Computed values

compound  symmetry  system  theory  remark  result
Mg₂ZnO₃  P3̄m1  at the lattice parameters of Mg₂CdO₃  HSE  -  computed minimum direct band gap 4.113 eV
Y₂SeSCl₂  Pmm2  -  MACE-MPA-0+D3(BJ) (machine-learned potential)  -  volume per atom 27.3 Å³ per atom
SrMg₃S₄  Cmmm  -  DFT-LDA  -  computed bandgap 2.03 eV
Na2YBiO4  P2/m  -  r²SCAN+D3(BJ)  -  formation energy -2.27 eV per atom
TaV₅  P3̄m1  -  HSE  -  computed bandgap 0.00 eV
BiVO₄  I4₁/a  at the lattice parameters of YVO₄  SevenNet-0 (machine-learned potential)  -  lowest ω_opt(Γ) (< 0 if imaginary) 83.85 1/cm
LiNbSeO6  R3  -  r²SCAN  -  ρ_calc 4.889 g/cm^3; average nearest-neighbour interatomic distance 1.821 angstrom; lattice parameter a 5.008 angstrom; unit-cell edge length c 12.89 angstrom; avg. NN distance at the Se site (6 neighbors) 1.788 angstrom
CaLiIn₅  P4/mmm  at the lattice parameters of CaZnIn₅  GGA-PBEsol  -  DOS near E_F (about ±0.2 eV) 0.470 states/eV per atom
Ca3GaO  Pm-3m  -0.8% biaxial strain in the (001) plane  WC  -  computed bandgap 0.00 eV
Na₂MoO₂S₂  C2/c  -  DFT-LDA  doubtful  hole effective mass (harmonic mean over directions) 1.811 mₑ
V₃In  Pm3̄n  at 6 GPa  SG4  -  volume per atom 14.3 Å³ per atom
Pb₃SnSe₃Te  R3m  (0001) biaxial strain, ε = -3%  HSE  doubtful: the gap is so narrow that the bands may be crossed or inverted  computed minimum direct band gap 0.443 eV
Sr₄SSe₃  P4/mmm  -  DFT-LDA  -  formation energy -2.16 eV per atom
Cd₂Sc₃InO₈  R3̄m  (0001) biaxial strain, ε = -2.4%  GGA-PBEsol  -  lowest ω_opt(Γ) (< 0 if imaginary) 95.32 1/cm; relative permittivity ε_r (electronic contribution, averaged over directions) 4.649; n_∞ (orientational average) 2.156; refractive index difference n_e − n_o 0.060
MgZn2S3  P3m1  +0.5% biaxial strain in the (0001) plane  GGA-PBEsol  -  lowest ω_opt(Γ) (< 0 if imaginary) 60.10 1/cm
GaPS₂Se₂  P1  -  GGA-PBEsol  doubtful  hole effective mass (harmonic mean over directions) 0.663 mₑ
NbV₃O₁₀  Pm  -  DD-r²SCANH  -  computed bandgap 3.23 eV
Si₃GeSn₂  P3m1  -  HSE  without LO-TO splitting  highest-frequency Γ mode without LO–TO splitting 468 1/cm
MgTiF₆  Fm3̄m  -  GGA-PBEsol  -  Voigt–Reuss–Hill shear modulus 42.10 GPa; polycrystalline Young's modulus (Hill) 108.1 GPa; elastic stiffness c11 205.2 GPa; elastic stiffness c12 22.61 GPa; elastic stiffness c44 23.58 GPa
Hf₂PbC  P6₃/mmc  under biaxial strain of +1.5% in the (0001) plane, other dimensions fixed  r²SCAN  -  computed bandgap 0.00 eV
MnFe₂Si  Fm3̄m  under biaxial strain of +1.6% in the (110) plane, other dimensions fixed  r²SCAN  doubtful  lowest ω_opt(Γ) (< 0 if imaginary) 211.8 1/cm
ScGaWO₆  P3̄1c  -  MACE-MPA-0+D3(BJ) (machine-learned potential)  -  lowest ω_opt(Γ) (< 0 if imaginary) 71.62 1/cm
MoFe₂ScN  P4/mmm  -  r²SCAN+SOC  not the ground state  DOS near E_F (about ±0.2 eV) 0.522 states/eV per atom; maximum site-projected spin moment 2.398 μB; maximum absolute site-resolved orbital moment m_orb 0.065 μB
CaAcGaO₄  I4mm  at the lattice parameters of SrAcGaO₄  HISS+SOC  -  computed minimum direct band gap 5.704 eV
Sc₂In₂O  R3̄m  -  r²SCAN  -  ρ_calc 5.944 g/cm^3; average nearest-neighbour interatomic distance 2.470 angstrom; lattice parameter a 3.289 angstrom; unit-cell edge length c 30.02 angstrom; avg. NN distance at the O site (6 neighbors) 2.237 angstrom
LuRhPtAu  Pmmm  -  HISS  -  lowest ω_opt(Γ) (< 0 if imaginary) 99.72 1/cm
Sn₂PtSSe₅  P3m1  -  B3LYP  -  computed minimum direct band gap 1.941 eV
Si2Ge3C  Imm2  -  r²SCAN  -  formation energy 0.30 eV per atom
LiYS₂  I4̄2d  -  PET-OMat-S (machine-learned potential)  -  elastic stiffness c44 12.62 GPa; Poisson's ratio from the Hill-averaged bulk and shear moduli 0.396
In₃GaSeS₃  Pm  (001) biaxial strain, ε = -3%  PET-OMat-S (machine-learned potential)  -  lowest ω_opt(Γ) (< 0 if imaginary) 30.57 1/cm
VFeRhPt  Pmmm  +0.5% [001] uniaxial strain  r²SCAN  doubtful; without LO-TO splitting  highest-frequency Γ mode without LO–TO splitting 219 1/cm
Sc₂O₂Te  P3̄m1  -  r²SCAN  -  volume per atom 16.0 Å³ per atom